First-principles data

Calculations on orthorhombic iron manganese boride (FeMnB2) (#26) with optB88-vdW (remark: doubtful: it includes the strain energy of another functional's geometry) yield a ΔHf of -0.42 eV per atom.